First-principles data

the gas-phase reaction GaCl2(NCO) → GaCl2 + NCO was studied in PBE0-D3(BJ) (remark: not checked against measurements), where its bond dissociation energy at 298 K (as an enthalpy) equals 391.7 kJ mol⁻¹ and its reaction entropy at 298 K and 1 bar equals 161 J/(mol K).

Within r2SCAN+rVV10, one Re atom on free-standing graphene with a six-atom hole (one ring) whose 6 rim atoms each carry one H (where it lands, in a periodic sheet of 72 atoms) is found to have a work function on the side with the atom of 4.24 eV.

Within LAK on r2SCAN geometries, an In atom (bonded to 6 O at 2.04 to 2.40 Å) in amorphous InGaZnO4 generated with a cooling rate of 3 K/ps (quenched structure 1, no defects) (remark: such values missed their lab check, which had only other elements; a learned potential made the glass; the sign means little, as η is near 1) is found to have a ¹¹⁵In quadrupole coupling C_Q (eQV_zz/h) of 212 MHz.

Within r2SCAN+rVV10//rev-vdW-DF2, Al(CH3CH(CH2)CH3)2Br on Al/Sc-terminated Al3Sc(111) (remark: the same calculation in rev-vdW-DF2 missed its lab check) is found to have a chemisorption or physisorption energy (negative if bound) of -1.98 eV and an E_form using solid Al and HBr, CH4 and H2 gases as references of 2.62 eV.

The O-P pair (O_C–P_Si) in 4H-SiC (4H polytype, charge +2, spin 1/2, on the hexagonal site of C and the quasi-cubic site of Si, about Cs symmetry, nucleus: Si with 4 C at 1.86 to 1.91 Å, 2.9 Å from the atom with the most spin, mean of 2 alike) was studied in DFT-HSE06 (remark: the isotropic part lacks core polarization), where its ²⁹Si A-tensor principal component of least magnitude equals -34.5 MHz, its median-magnitude eigenvalue of A(²⁹Si) equals -35.3 MHz and its ²⁹Si A-tensor eigenvalue of greatest magnitude equals -47.5 MHz.

Sn migration by the vacancy mechanism in monoclinic HfO2 in P21/c (path: the lowest for long-range travel along one line, on Hf's site, paired with a vacancy of Hf, charge -4) was studied in DFT-HSE06 (remark: not checked against measurements), where its migration barrier E_m equals 2.84 eV.

Within DFT-r2SCAN, an In atom (with a share of the trapped electrons; neighbours O at 2.08, 2.18, 2.20 and 2.32 Å; nearest metal Zn at 3.10 Å; 3.29 Å from the defect) at an O vacancy holding one H (charge -1; as H on metal; the missing O was bonded to 4 Zn; nearest metals Zn at 1.9 Å, Zn at 2.1 Å, Zn at 2.1 Å, Zn at 2.8 Å and Zn at 3.0 Å) in amorphous InGaZnO_x (In/Ga/Zn molar ratio 1/1/4) (remark: such values missed their lab check, which had only other elements; a learned potential made the glass; it may ionize in a larger cell; metals trap two of the electrons, and in HSE06 such forms are almost never as stable as charge +1) is found to have a ¹¹⁵In quadrupole coupling C_Q (eQV_zz/h) of -250 MHz and a η_Q of 0.38.

An S atom (bonded to 3 Ir of the surface) of adsorbed atomic S on (111) surface of iridium with 25% of its fcc hollows occupied by oxygen in a 2×2 superstructure (θ = 0.98 nm⁻²) was studied in r2SCAN on r2SCAN+rVV10 geometries, where its atoms-in-molecules (AIM) charge on S in the ground state equals -0.15 e, its S Bader charge (core-hole state, incl. hole charge) equals -0.25 e and its number of electrons gained by the adsorbate on core-hole formation from Bader analysis, which overestimates the charge transfer equals 1.10.

Within RPBE//rev-vdW-DF2, cyclo[CH(SiH)CHCHCHCH] on Ni-terminated δ-Ni2Si(100) (axes b < a < c) (remark: the same calculation in rev-vdW-DF2 missed its lab check) is found to have an E_f [SiH4(g)/CH4(g)/H2(g) reference] of 5.40 eV.

A Sn atom occupying a Hf lattice site in hafnon (HfSiO4) (charge 0, atom: O with 1 Si at 1.63 Å, 1 Sn at 2.09 Å and 1 Hf at 2.26 Å, 2.1 Å from the defect) was studied in DFT-r2SCAN, where its QTAIM atomic charge of O in the ground state equals -1.47 e and its O Bader charge variation ΔQ with respect to the perfect lattice equals 0.01 e.

Within DD-PBE0 on r2SCAN geometries, an interstitial Sn in OSG (SiCOH) (a quarter of bridging linkages CH2) (charge state 0, averaged over cells) (remark: not checked against measurements; the glass is a bond-switching model) is found to have a migration energy barrier to a distance of 10 Å, referenced to the lowest site of 2.48 eV.

Within DFT-r2SCAN, bulk InP (F-43m) in which 3.12% of the indium sites are occupied by magnesium (impurity density 6.1×10²⁰ cm⁻³) (periodic impurity array (q = 0), undoped r2SCAN+rVV10 latt. params., w/o SOC) (remark: not checked against measurements) is found to have a valence band maximum relative to the Fermi level of 0.168 eV and a distance of the Fermi level below the bottom of the conduction band of 1.293 eV.

a Si_3≡Si• defect near the interface of the HfO2/SiO2/Si(001) stack (0.6 Å into the Si from interface 4, the lower (001) face of Si against SiO2, total charge 0, reaction: Si• + H2 → Si-H + H) was studied in DFT-HSE06 (remark: one path at one site in one model; the released atom ends up bonded, not free; an end point may not be fully relaxed; this method missed its lab check), where its IS energy referenced to the separated reactants, neutral dangling bond and gas-phase H2 equals 0.32 eV and its ΔE(∞), reactants and products each at infinite separation equals 1.23 eV.

Within r2SCAN+rVV10//rev-vdW-DF2, CHOH* dissociation to HCO* + H* at the (111) surface of copper (remark: not checked against measurements) is found to have an energy change of the surface reaction, each species adsorbed on its own of -0.35 eV.

Within ωB97X-D3(BJ), gaseous TeH(OSiMe3)⁺ (doublet, cation of: hydrido(trimethylsiloxo)tellurium) is found to have an energy of zero-point vibrations of 3.338 eV.

Within HSE06 on r2SCAN+rVV10 geometries, an AbC BaC-stacked antiparallel heterobilayer of HfS2 on ZrS2 (stacking written from the bottom layer up, anion sites capitalized, lattice mismatch fully accommodated by strain) (remark: not checked against measurements) is found to have a calculated energy gap of 1.9 eV.

the dissociation of adsorbed MoO2Br2 into adsorbed MoOBr2 and O on Si-precovered Mo(110) (10.7 Si atoms per nm²) (cell cross-section 1.12 nm^2) was studied in harmonic transition-state theory on r2SCAN+rVV10//rev-vdW-DF2 (remark: the same calculation in rev-vdW-DF2 missed its lab check on clean surfaces' barriers; an adsorbed state may be short-lived; the barrier may be far too high, as the path may not begin at the reactant's lowest pose; only an estimate, as no saddle converged; may be too fast, as any rise to the separated fragments isn't counted), where its base-10 logarithm of the forward reaction rate constant in s⁻¹ at 200 °C equals 2.7, its base-10 logarithm of the forward reaction rate constant in s⁻¹ at 300 °C equals 4.4 and its base-10 logarithm of the forward reaction rate constant in s⁻¹ at 400 °C equals 5.6.

Within DFT-r2SCAN, a single Al vacancy at the mixed Al/Ru-terminated Ru2Al3(110) surface (Os2Al3 type) (non-reconstructed surface) (remark: this method missed its lab check on pure metals' adatoms; its lowest form is Ru vacancy plus Ru on Al's site; this ideal face wouldn't be stable in equilibrium; uses lower magnetic states in which it wasn't relaxed) is found to have a migration barrier along [-110] of 0.66 eV, a diffusion activation energy Q = E_f + E_m along [-110], stoichiometric crystal at 300 °C of 2.48 eV, an E_m along [-110] (from the lowest metastable state on the path) of 0.45 eV, a diffusion barrier E_m perpendicular to [-110] of 1.55 eV, an E_a of diffusion ⊥ [-110], formation energy included, stoichiometric crystal at 300 °C of 3.37 eV and a migration barrier across [-110] relative to the lowest metastable state on the path of 1.34 eV.

Within optB88-vdW on rev-vdW-DF2 geometries, an ordered monolayer of the thiol C8H18S (R-SH → RS* + ½ H2, R = octyl) on clean cobalt (0001) surface (molecules packed at 3.81 per nm², 1 to a cell) (remark: this kind of calculation missed its lab check; such changes were mostly too negative; noisy by about 0.05 eV) is found to have a work function shift relative to the uncoated surface of -1.86 eV.

Within LAK + Boltzmann transport with a constant relaxation time, Rh3Pb2Se2 in R-3m (r2SCAN structure) (remark: the same calculation in r2SCAN missed its lab check on Hall coefficients for a constant mean free path; the mean Hall coefficient's sign depends on the scattering that is assumed) is found to have a normal Hall coefficient at 295 K (low field along a, negative for n-type conduction) of 8.35 ×10⁻¹⁰ m³/C, an ordinary part of the weak-field Hall coefficient at 295 K for H//c (R_H < 0 if electron-like) of 8.44 ×10⁻¹⁰ m³/C and an ordinary Hall effect (OHE) coefficient averaged over orientations at 295 K (weak field, negative for electrons) of 8.38 ×10⁻¹⁰ m³/C.

polar orthorhombic (Pca2_1) Hf0.5Zr0.5O2, Gd on 12.5% of cation sites, Si on 6.25% of cation sites, compensating O vacancies on 3.12% of O sites (stress-free, one Hf13Zr13Gd4Si2O62 SQS, most favourable unconstrained ferroelectric reversal path identified in a cell of 32 f.u.) was studied in r2SCAN+rVV10 (remark: a more distorted form of the stress-free polar phase is lower; 4f levels left out), where its cell volume per cation at the saddle point equals 34.29 Å³ and its calculated energy gap (at the transition state) equals 4.0 eV.

an isolated neutral Y–Ta atom pair (lowest-energy state found, zero impact parameter, as a function of c.m. collision energy) was studied in scalar-relativistic LDA (remark: not checked against measurements; lacks spin-orbit coupling, which matters here), where its distance of closest approach r_0 at E = 1 eV equals 1.805 angstrom, its distance of closest approach r_0 at E = 3 eV equals 1.737 angstrom, its distance of closest approach r_0 at E = 10 eV equals 1.600 angstrom, its distance of closest approach r_0 at E = 30 eV equals 1.415 angstrom and its distance of closest approach r_0 at E = 100 eV equals 1.165 angstrom.

The metal atom (of those within 4 Å) whose 1s level changes most at an O vacancy (charge +2) in amorphous InGaZnO_x (In/Ga/Zn molar ratio 5/1/6) was studied in LAK ΔSCF on r2SCAN geometries (remark: not checked against measurements; a learned potential made the glass; some sites include a lasting rearrangement of the glass), where its 1-standard-deviation spread of the Zn 2p XPS chemical shift over the 8 sites at which that atom is zinc equals 0.40 eV.

Within PBEsol on HSE06 geometries, Zr at an interstitial site in diamond cubic Si (charge 0, spin 1, about C3v symmetry, nucleus: Zr with 10 Si at 2.48 to 2.83 Å, part of the defect and with the most spin) (remark: not checked against measurements; the ground state is unsure; not fully relaxed) is found to have a C_Q(⁹¹Zr) of 8.10 MHz.